First-principles data

With r2SCAN, we obtain for zirconium titanium oxide (ZrTiO2) (P321, trigonal) a mass per unit volume of 6.096 g/cc, a nearest-neighbor distance averaged over all atoms of 2.100 Å, a lattice parameter a of 5.147 Å, a unit-cell parameter c of 6.094 Å, an average nearest-neighbor distance around Ti (CN = 3) of 2.129 Å and an average nearest-neighbor distance around Zr (CN = 3) of 2.159 Å.
Calculations on the Hf-Ti-Fe-Ni compound HfTi5Fe4Ni2 (I4/mmm, tetragonal) with r2SCAN yield a mass per unit volume of 7.874 g/cc, a nearest-neighbor distance averaged over all atoms of 2.563 Å, a lattice parameter a of 4.229 Å, a unit-cell parameter c of 17.89 Å, an average nearest-neighbor distance around Hf (CN = 8) of 2.627 Å and an average nearest-neighbor distance around Ti (CN = 8) of 2.580 Å.
With HSE06, we obtain for Si3GeO8 (P1, triclinic) a mass per unit volume of 2.508 g/cc, a lattice parameter a of 5.046 Å, a lattice parameter b of 5.112 Å, a unit-cell parameter c of 8.403 Å and an average nearest-neighbor distance around Si (CN = 4) of 1.612 Å.
With rVV10, we obtain for NbIO4F2 (P1) a mass per unit volume of 4.463 g/cc, a nearest-neighbor distance averaged over all atoms of 1.866 Å, a lattice parameter a of 5.211 Å, a lattice parameter b of 5.465 Å, a unit-cell parameter c of 5.572 Å and an average nearest-neighbor distance around I (CN = 4) of 2.030 Å.
Calculations on HfNbTi2N4 (Cmmm) with r2SCAN yield a mass per unit volume of 8.432 g/cc, a nearest-neighbor distance averaged over all atoms of 2.178 Å, a lattice parameter a of 6.188 Å, a lattice parameter b of 8.717 Å, a unit-cell parameter c of 3.090 Å and an avg. NN distance at the Nb site (6 neighbors) of 2.190 Å.
With HSE06, we obtain for Zn4TaPN6 (Cm, monoclinic) a mass per unit volume of 6.660 g/cc, a nearest-neighbor distance averaged over all atoms of 1.829 Å, a lattice parameter a of 5.584 Å, a lattice parameter b of 9.541 Å, a unit-cell parameter c of 5.219 Å and a β (conventional cell) of 90.31 deg.
With r2SCAN, we obtain for In4NPAs2 (P-4m2, tetragonal) a mass per unit volume of 5.650 g/cc, a nearest-neighbor distance averaged over all atoms of 2.462 Å, a lattice parameter a of 4.098 Å, a unit-cell parameter c of 11.45 Å and a mean radius of the first coordination shell around the indium site of 2.477 Å.
Calculations on CsLuSeTe (R3m, rhombohedral) with r2SCAN yield a mass per unit volume of 6.120 g/cc, a nearest-neighbor distance averaged over all atoms of 3.119 Å, a lattice parameter a of 4.295 Å, a unit-cell parameter c of 26.21 Å and an avg. NN distance at the Lu site (6 neighbors) of 2.957 Å.
With r2SCAN, we obtain for aluminum gallium nitride (Al3GaN4) (P-43m, cubic) a mass per unit volume of 4.027 g/cc, a nearest-neighbor distance averaged over all atoms of 1.899 Å, a lattice parameter a of 4.401 Å, an average nearest-neighbor distance around Ga (CN = 4) of 1.951 Å and an average nearest-neighbor distance around Al (CN = 4) of 1.891 Å.
Calculations on ZnTi (P-6m2) with r2SCAN yield a mass per unit volume of 5.885 g/cc, a nearest-neighbor distance averaged over all atoms of 2.757 Å, a lattice parameter a of 2.877 Å, a unit-cell parameter c of 13.38 Å and an avg. NN distance at the Zn site (12 neighbors) of 2.805 Å.
Calculations on calcium copper oxide (CaCuO2) (P4/mmm, tetragonal) with PBEsol yield a mass per unit volume of 4.907 g/cc, a nearest-neighbor distance averaged over all atoms of 2.050 Å, a lattice parameter a of 3.817 Å, a unit-cell parameter c of 3.149 Å and a mean radius of the first coordination shell around the copper site of 1.909 Å. When it is measured, a = 3.85, c = 3.16 Å (tetragonal).
With r2SCAN, we obtain for the Ir-Au-In compound IrAuIn2 (Pmmm, orthorhombic) a mass per unit volume of 14.07 g/cc, a nearest-neighbor distance averaged over all atoms of 2.855 Å, a lattice parameter a of 3.102 Å, a lattice parameter b of 3.104 Å, a unit-cell parameter c of 7.586 Å and an avg. NN distance at the Au site (14 neighbors) of 3.141 Å.
Calculations on Cs3Rb3Au4I2 (C2/m) with HSE06 yield a mass per unit volume of 4.580 g/cc, a nearest-neighbor distance averaged over all atoms of 3.647 Å, a lattice parameter a of 9.112 Å, a lattice parameter b of 15.76 Å, a unit-cell parameter c of 9.098 Å and a β (conventional cell) of 109.6 deg.
Calculations on cadmium gallium selenide (CdGa2Se4) (P-42m, tetragonal) with r2SCAN yield a mass per unit volume of 5.169 g/cc, a nearest-neighbor distance averaged over all atoms of 2.464 Å, a lattice parameter a of 5.508 Å, a unit-cell parameter c of 6.011 Å and an avg. NN distance at the Se site (3 neighbors) of 2.502 Å. Measurements on CdGa2Se4 (defect chalcopyrite, I-4) find a density of 5.32 g/cm³.
Calculations on RuB (P63/mmc) with r2SCAN yield a mass per unit volume of 9.144 g/cc, a nearest-neighbor distance averaged over all atoms of 2.188 Å, a lattice parameter a of 2.857 Å, a unit-cell parameter c of 5.748 Å and a minimum nearest-neighbour distance for Ru of 2.188 Å.
Calculations on TlIn3H4Te4 (P1, triclinic) with r2SCAN+D3(BJ) yield a mass per unit volume of 5.051 g/cc, a nearest-neighbor distance averaged over all atoms of 2.120 Å, a lattice parameter a of 4.352 Å, a lattice parameter b of 7.541 Å, a unit-cell parameter c of 11.46 Å and a mean radius of the first coordination shell around the tellurium site of 2.891 Å.
With r2SCAN+rVV10, we obtain for WHfS2Se2 (R3m, rhombohedral) a mass per unit volume of 7.622 g/cc, a nearest-neighbor distance averaged over all atoms of 2.521 Å, a lattice parameter a of 3.409 Å, a unit-cell parameter c of 37.94 Å and an avg. NN distance at the Hf site (6 neighbors) of 2.573 Å.
Calculations on the Rb-K-Na-Bi compound RbKNaBi (F-43m, cubic) with PBEsol yield a mass per unit volume of 4.162 g/cc, a nearest-neighbor distance averaged over all atoms of 3.588 Å, a lattice parameter a of 8.287 Å and an avg. NN distance at the Bi site (8 neighbors) of 3.588 Å.
With r2SCAN, we obtain for TaNb7AlGaGe2 (P1, triclinic) a mass per unit volume of 8.711 g/cc, a nearest-neighbor distance averaged over all atoms of 2.660 Å, a lattice parameter a of 5.206 Å, a lattice parameter b of 6.268 Å, a unit-cell parameter c of 6.270 Å and an average nearest-neighbor distance around Ta (CN = 15) of 3.078 Å.
Calculations on Fe3MnB2 (Fmm2) with r2SCAN yield a mass per unit volume of 7.236 g/cc, a nearest-neighbor distance averaged over all atoms of 2.167 Å, a lattice parameter a of 4.257 Å, a lattice parameter b of 7.236 Å, a unit-cell parameter c of 7.274 Å and an avg. NN distance at the Mn site (15 neighbors) of 2.520 Å.
With HSE06, we obtain for MgCdHg2Se4 (Pm) a mass per unit volume of 6.203 g/cc, a nearest-neighbor distance averaged over all atoms of 2.625 Å, a lattice parameter a of 7.060 Å, a lattice parameter b of 4.336 Å, a unit-cell parameter c of 7.466 Å and a β (conventional cell) of 90.03 deg.
With r2SCAN, we obtain for RhAl2In (I-4m2) a mass per unit volume of 7.032 g/cc, a nearest-neighbor distance averaged over all atoms of 2.821 Å, a lattice parameter a of 3.989 Å, a unit-cell parameter c of 8.064 Å and an avg. NN distance at the Al site (12 neighbors) of 2.831 Å.
With r2SCAN, we obtain for B3PSb2 (P3m1, trigonal) a mass per unit volume of 5.335 g/cc, a nearest-neighbor distance averaged over all atoms of 2.108 Å, a lattice parameter a of 3.557 Å, a unit-cell parameter c of 8.720 Å and an avg. NN distance at the B site (4 neighbors) of 2.180 Å.
With r2SCAN, we obtain for the Cu-Ag compound Cu2Ag (Fd-3m, cubic) a mass per unit volume of 9.602 g/cc, a nearest-neighbor distance averaged over all atoms of 2.571 Å, a lattice parameter a of 6.876 Å and an avg. NN distance at the Ag site (16 neighbors) of 2.882 Å.
Calculations on YSbV2O8 (I-4m2, tetragonal) with r2SCAN yield a mass per unit volume of 4.547 g/cc, a nearest-neighbor distance averaged over all atoms of 1.810 Å, a lattice parameter a of 7.132 Å, a unit-cell parameter c of 6.325 Å and an avg. NN distance at the Sb site (8 neighbors) of 2.378 Å.
With r2SCAN, we obtain for zinc-blende ZnS (+0.8% biaxial strain in the (110) plane) a mass per unit volume of 4.093 g/cc, a nearest-neighbor distance averaged over all atoms of 2.338 Å, a minimum first-shell coordination distance d_min of S of 2.338 Å, a distance from S to its farthest first-shell neighbor of 2.345 Å and an out-of-plane strain normal to (110) of -0.572 %. Experimentally, unstrained ZnS (cubic, F-43m) has a density of 4.087 g/cm³ (298 K).
With r2SCAN+rVV10, we obtain for SnB2O3Cl2 (P31m, trigonal) a mass per unit volume of 4.149 g/cc, a nearest-neighbor distance averaged over all atoms of 1.727 Å, a lattice parameter a of 4.753 Å, a unit-cell parameter c of 5.302 Å and a mean radius of the first coordination shell around the chlorine site of 1.964 Å.
With r2SCAN, we obtain for the Hf-Li-Cu compound Hf4LiCu (Cmmm, orthorhombic) a mass per unit volume of 11.42 g/cc, a nearest-neighbor distance averaged over all atoms of 2.868 Å, a lattice parameter a of 4.509 Å, a lattice parameter b of 11.19 Å, a unit-cell parameter c of 4.519 Å and a mean radius of the first coordination shell around the hafnium site of 3.056 Å.
Calculations on Rb2HfF6 (Fm-3m) with HSE06 yield a mass per unit volume of 4.279 g/cc, a nearest-neighbor distance averaged over all atoms of 2.251 Å and a lattice parameter a of 8.960 Å.
Calculations on Al3BP4 (P-4m2, tetragonal) with r2SCAN yield a mass per unit volume of 2.466 g/cc, a nearest-neighbor distance averaged over all atoms of 2.252 Å, a lattice parameter a of 3.672 Å, a unit-cell parameter c of 10.77 Å and an avg. NN distance at the Al site (4 neighbors) of 2.332 Å.
With r2SCAN+D3(BJ), we obtain for ZrTiTe4Br4 (C2, monoclinic) a mass per unit volume of 5.381 g/cc, a nearest-neighbor distance averaged over all atoms of 2.652 Å, a lattice parameter a of 6.916 Å, a lattice parameter b of 12.81 Å, a unit-cell parameter c of 7.450 Å and a β (conventional cell) of 115.0 deg.
With r2SCAN, we obtain for manganese palladium platinum oxide (MnPdPt2O6) (Cmmm, orthorhombic) (remark: not the ground state) a mass per unit volume of 9.480 g/cc, a nearest-neighbor distance averaged over all atoms of 2.021 Å, a lattice parameter a of 7.127 Å, a lattice parameter b of 10.04 Å, a unit-cell parameter c of 3.171 Å and an average nearest-neighbor distance around Pt (CN = 4) of 2.021 Å.